crystal & system & method & result \\
\hline
[CeF2(OH)(H2O)2](aq) & distorted trigonal bipyramidal, doublet & B3LYP-D4/C-PCM with no outer waters & minimum Ce–F bond length 2.222 Å; longest bonded Ce–F distance 2.232 Å; Ce–O(hydroxide) bond distance 2.253 Å; r_min(Ce–O_water) 2.638 Å; longest Ce–O(H2O) bond 2.659 Å \\
CeF3(H2O)5⁺ (aq) & dodecahedral, singlet & B3LYP-D4/C-PCM with no outer waters & minimum Ce–F bond length 2.102 Å; longest bonded Ce–F distance 2.110 Å; r_min(Ce–O_water) 2.541 Å; longest Ce–O(H2O) bond 2.573 Å \\